* a-InGaZnO4 cooled at a rate of 270 × 10¹² K/s, O atom (neighbours Ga at 1.85 Å (which has 4 O), Ga at 1.87 Å (4 O), In at 2.25 Å (3 O); 2.93 Å from the defect) at an O vacancy holding one H (charge 0; as H on metal; the missing O was bonded to 2 In and 1 Zn; nearest metals In at 1.8 Å, In at 2.0 Å, In at 2.6 Å, Ga at 3.2 Å and Ga at 3.3 Å): LAK on r2SCAN geometries (remark: a learned potential made the glass; this form is never the stable one in HSE06) net s spin on the atom (in its PAW sphere) 0.008 electrons, net p spin on the atom (in its PAW sphere) 0.060 electrons